harmonic transition-state theory on rev-vdW-DF2 gives the dissociation step *Mo(PF2)2(PF3) → *Mo(PF2)(PF3) + *PF2 on the (110) facet of Mo (remark: this method missed its lab check on barriers; further bonds break past the saddle) a log10 of the site-normalized backward rate constant in s⁻¹ at unit coverages, 300 °C of 6.3. harmonic transition-state theory on r2SCAN+rVV10//rev-vdW-DF2 gives the surface reaction RhH(PF3)2(ads) + H(ads) → Rh(PF3)2(ads) + H2(ads) on Rh(111) (remark: the same calculation in rev-vdW-DF2 missed its lab check on barriers; the barrier may be far too high, as the path may not begin at the reactant's lowest pose; no saddle was found on the path; the slab's lower magnetic state isn't used) a log10 of the site-normalized backward rate constant in s⁻¹ at unit coverages, 300 °C of 10.6. harmonic transition-state theory on RPBE//rev-vdW-DF2 gives the dissociation step SiF3N(CH3)2(a) → N(CH3)2(a) + SiF3(a) on the Si-terminated C49-TiSi2(021) slab (bulk cell with a < c < b) (remark: DFT didn't follow the whole path) a log10 of the site-normalized backward rate constant in s⁻¹ at unit coverages, 300 °C of -2.4 and a base-10 logarithm of the reactive sticking coefficient at 300 °C of -20.2. harmonic transition-state theory on r2SCAN+rVV10//rev-vdW-DF2 predicts that the reaction H2* → 2 H* on Ru(0001) precovered with 2.5 chd per nm² (1.59 nm² cell, chd: 1,3-cyclohexadiene) (remark: the same calculation in rev-vdW-DF2 missed its lab check on clean surfaces' barriers) has a log10 of the site-normalized backward rate constant in s⁻¹ at unit coverages, 300 °C of 6.7 and a log10 of the unblocked reaction probability per gas-surface encounter at 300 °C (no blocking by the layer) of 0.0. harmonic transition-state theory on r2SCAN+rVV10//rev-vdW-DF2 gives SiH2I(ads) → SiHI(ads) + H(ads) on Ni-terminated δ-Ni2Si(100) (axes b < a < c) (remark: the same calculation in rev-vdW-DF2 missed its lab check on barriers) a log10 of the site-normalized backward rate constant in s⁻¹ at unit coverages, 300 °C of 10.3. harmonic transition-state theory on r2SCAN+rVV10//rev-vdW-DF2 predicts that dissociation of adsorbed CHNH2 into CNH2* and H* on Si-terminated t-MoSi2(112) (tetragonal) (remark: the same calculation in rev-vdW-DF2 missed its lab check on barriers) has a log10 of the site-normalized backward rate constant in s⁻¹ at unit coverages, 300 °C of 2.4. harmonic transition-state theory on RPBE//rev-vdW-DF2 gives the reaction of adsorbed Si2H6 with adsorbed F to form adsorbed SiH3SiH2 and adsorbed HF on the (110) surface of CsCl-structured RuSi terminated by both Ru and Si (remark: a bond is so stretched that an adsorbate may be little more than its pieces) a log10 of the site-normalized backward rate constant in s⁻¹ at unit coverages, 300 °C of 6.1. harmonic transition-state theory on r2SCAN+rVV10//rev-vdW-DF2 gives the reaction Al(CH3CH(CH2)CH3)2(CH2CHCH2)* → Al(CH3CH(CH2)CH3)2* + CH2CHCH2* on Al/Rh-terminated RhAl(110) (remark: the same calculation in rev-vdW-DF2 missed its lab check on barriers; the barrier may be far too high, as the path may not begin at the reactant's lowest pose; the path may not begin at the reactant's pose; no saddle was found on the path) a log10 of the site-normalized backward rate constant in s⁻¹ at unit coverages, 300 °C of 4.4 and a base-10 logarithm of the reactive sticking coefficient at 300 °C of 0.0. harmonic transition-state theory on rev-vdW-DF2 gives the reaction NbH(Cp)* → NbH* + (Cp)* on Si-terminated NbSi2(10-12) (remark: this method missed its lab check on barriers; the surface itself rearranges; no saddle, and the path may rise further) a log10 of the site-normalized backward rate constant in s⁻¹ at unit coverages, 300 °C of 8.6. harmonic transition-state theory on optB88-vdW//rev-vdW-DF2 predicts that CCCC(a) → CCC(a) + C(a), NiSi(111), Ni/Si termination (remark: the same calculation in rev-vdW-DF2 missed its lab check on barriers; the surface itself rearranges; the saddle has no imaginary mode on a rigid slab; the barrier may be too low, as DFT didn't follow the whole path; the barrier may be far too high, as the path may not begin at the reactant's lowest pose) has a log10 of the site-normalized backward rate constant in s⁻¹ at unit coverages, 300 °C of -1.6. harmonic transition-state theory on RPBE//rev-vdW-DF2 predicts that the reaction Ti(CH3)2Cp2* → Ti(CH2)(CH3)Cp2* + H* on Si-terminated TiSi(210) (axes b < c < a) (remark: the barrier may be too low, as DFT didn't follow the whole path) has a log10 of the site-normalized backward rate constant in s⁻¹ at unit coverages, 300 °C of 6.1 and a base-10 logarithm of the reactive sticking coefficient at 300 °C of -17.5. harmonic transition-state theory on optB88-vdW//rev-vdW-DF2 gives Ir(211): BH2OC(CF3)(CHC(CF3)(O))* -> BHOC(CF3)(CHC(CF3)(O))* + H* (remark: the same calculation in rev-vdW-DF2 missed its lab check on barriers; the barrier may be far too high, as the path may not begin at the reactant's lowest pose) a log10 of the site-normalized backward rate constant in s⁻¹ at unit coverages, 300 °C of 3.3 and a base-10 logarithm of the reactive sticking coefficient at 300 °C of 0.0. harmonic transition-state theory on r2SCAN+rVV10//rev-vdW-DF2 gives the reaction AlH2(Cp)* → AlH(Cp)* + H* on Al-terminated γ-TiAl(110) (remark: the same calculation in rev-vdW-DF2 missed its lab check on barriers; the saddle has no imaginary mode on a rigid slab; the path may not begin at the reactant's pose; the slab's lower magnetic state isn't used) a log10 of the site-normalized backward rate constant in s⁻¹ at unit coverages, 300 °C of 7.6 and a base-10 logarithm of the reactive sticking coefficient at 300 °C of 0.0. harmonic transition-state theory on RPBE//rev-vdW-DF2 predicts that the surface reaction Co(CO)4_ads → Co(CO)3_ads + CO_ads at the Co/Si-terminated (100) surface of CoSi (remark: it probably has a faster way to split; no saddle was found on the path; a reactant or product has no intact minimum) has a log10 of the site-normalized backward rate constant in s⁻¹ at unit coverages, 300 °C of -1.4. harmonic transition-state theory on rev-vdW-DF2 predicts that the reaction HCl* → Cl* + H* on Al-terminated θ-CuAl2(001) precovered with 9.6 Cl per nm² (cell cross-section 1.46 nm^2) (remark: this method missed its lab check on clean surfaces' barriers; the surface itself rearranges; an adsorbed state may be short-lived; the layer has a lower arrangement that the search missed; may include a further rebuilding of the surface) has a log10 of the site-normalized backward rate constant in s⁻¹ at unit coverages, 300 °C of -0.3. harmonic transition-state theory on r2SCAN+rVV10//rev-vdW-DF2 gives Cu(111): SiH3OC(CH3)(CHC(CH3)(O))* -> SiH2OC(CH3)(CHC(CH3)(O))* + H* (remark: the same calculation in rev-vdW-DF2 missed its lab check on barriers; it probably has a faster way to split) a log10 of the site-normalized backward rate constant in s⁻¹ at unit coverages, 300 °C of 7.7 and a base-10 logarithm of the reactive sticking coefficient at 300 °C of 0.0. harmonic transition-state theory on optB88-vdW//rev-vdW-DF2 gives the reaction chain-C6* → 2 CCC* on Si-terminated PtSi(011) (axes b < a < c) (chain-C6: a chain of bare carbon atoms) (remark: the same calculation in rev-vdW-DF2 missed its lab check on barriers; the surface itself rearranges) a log10 of the site-normalized backward rate constant in s⁻¹ at unit coverages, 300 °C of 7.7. harmonic transition-state theory on RPBE//rev-vdW-DF2 predicts that the reaction Ti(N(CH3)2)3(Cp)* → Ti(N(CH3)2)2(Cp)* + N(CH3)2* on N/Ti-terminated TiN(100) has a log10 of the site-normalized backward rate constant in s⁻¹ at unit coverages, 300 °C of -10.9 and a base-10 logarithm of the reactive sticking coefficient at 300 °C of -35.6. harmonic transition-state theory on optB88-vdW//rev-vdW-DF2 predicts that CH2C(a) → CH2(a) + C(a), CoAl(110), Al/Co termination (remark: the same calculation in rev-vdW-DF2 missed its lab check on barriers; a lower minimum than the products' lies just after the saddle) has a log10 of the site-normalized backward rate constant in s⁻¹ at unit coverages, 300 °C of 2.0. harmonic transition-state theory on RPBE//rev-vdW-DF2 predicts that the reaction AlH2(acac)* → AlH(acac)* + H* on Ni(111) (acac: acetylacetonate) has a log10 of the site-normalized backward rate constant in s⁻¹ at unit coverages, 300 °C of -1.7 and a base-10 logarithm of the reactive sticking coefficient at 300 °C of -4.8. harmonic transition-state theory on RPBE//rev-vdW-DF2 predicts that the reaction HCl* + O* → OH* + Cl* on Sc/Si-terminated ScSi(010) (axes c < a < b) (remark: the program warned about an electronic state; only an estimate, as no saddle converged; a reactant or product has no intact minimum) has a log10 of the site-normalized backward rate constant in s⁻¹ at unit coverages, 300 °C of -7.2. harmonic transition-state theory on rev-vdW-DF2 predicts that the reaction HCHO* → HCO* + H* on Al-terminated Al3Ta(110) (remark: this method missed its lab check on barriers; a lower minimum than the products' lies just after the saddle) has a log10 of the site-normalized backward rate constant in s⁻¹ at unit coverages, 300 °C of 11.9. harmonic transition-state theory on RPBE//rev-vdW-DF2 gives the decomposition of surface-bound SiI3N(CH3)2 to surface-bound N(CH3)2 and SiI3 on silicon-terminated tetragonal WSi2(112) (remark: only an estimate, as no saddle converged; further bonds break past the saddle) a log10 of the site-normalized backward rate constant in s⁻¹ at unit coverages, 300 °C of -5.9 and a base-10 logarithm of the reactive sticking coefficient at 300 °C of -13.6. harmonic transition-state theory on rev-vdW-DF2 predicts that the fragmentation of adsorbed AlH(CH3)2I into AlH(CH3)I and CH3 adspecies on Al-terminated Al3Ti(110) (remark: this method missed its lab check on barriers; only an estimate, as no saddle converged) has a log10 of the site-normalized backward rate constant in s⁻¹ at unit coverages, 300 °C of 10.0. harmonic transition-state theory on r2SCAN+rVV10//rev-vdW-DF2 predicts that the reaction WO(C2H5)Cl3* → WO(C2H4)Cl3* + H* on W(110) (remark: the same calculation in rev-vdW-DF2 missed its lab check on barriers; a bond is so stretched that an adsorbate may be little more than its pieces) has a log10 of the site-normalized backward rate constant in s⁻¹ at unit coverages, 300 °C of -2.8. harmonic transition-state theory on rev-vdW-DF2 predicts that MoO2(NH3)Br* dissociation to MoO2Br* + NH3* on β-Mo2N(001) (Mo/N termination) (remark: this method missed its lab check on barriers; the program warned about an electronic state) has a log10 of the site-normalized backward rate constant in s⁻¹ at unit coverages, 300 °C of 5.6.